Computed values

PET-MAD-S 1.6 (machine-learned potential) gives rutile hafnium(IV) oxide an energy relative to the Pca21 phase of 19.74 meV/atom.